DFT results

MACE-MPA-0+D3(BJ) (machine-learned potential) run on Al4 As5 In2 Sb1 (#156) finished: B_0 = 68 GPa
PET-MAD-S 1.6+D3(BJ) (machine-learned potential) run on B2 C8 N8 Zn1 (#164) finished: B_0 = 21 GPa
DFT (PBEsol) run on Nb1 Tl1 Zn2 (#123) finished: B_0 = 125 GPa
HSE06 hybrid DFT run on F2 H1 Tl1 (#194) finished: B_0 = 20 GPa
WC run on Ni3 Sb1 (#221) finished: B_0 = 189 GPa
SevenNet-l3i5 (machine-learned potential) run on Cd2In3MnS8 (R-3m) finished: B_0 = 62 GPa
PET-OMat-S (machine-learned potential) run on Ti3ZrBi2P2 (P-3m1), P3m1 order with 4% unlike pairs finished: B_0 = 101 GPa
DFT-LDA run on Br2 Cl1 Cs3 (#164) finished: B_0 = 18 GPa
PET-OMat-S (machine-learned potential) run on Mg2 Pb4 Se5 Te1 (#164), on the lattice of Pb4Cd2Se5Te finished: B_0 = 42 GPa
MACE-MPA-0 (machine-learned potential) run on Au1 Ba2 N1 (#160) finished: B_0 = 36 GPa
PET-OMat-S (machine-learned potential) run on Ag3 Pd1 Sr4 (#166) finished: B_0 = 32 GPa
rVV10 run on C4H5NO4Te (P-1) finished: B_0 = 13 GPa